Formula; Space group; Theory; Field gradient Vzz (Pb) [×10²¹ V/m²]; Field gradient Vzz (Y) [×10²¹ V/m²]; Field gradient Vzz (Sb) [×10²¹ V/m²]; Field gradient Vzz (O) [×10²¹ V/m²]; Field gradient's asymmetry (O); Quadrupole coupling size (O) [MHz]
Pb2YSbO6; Fm-3m; r2SCAN; 0.00; 0.00; 0.00; 4.58; 0.00; 2.84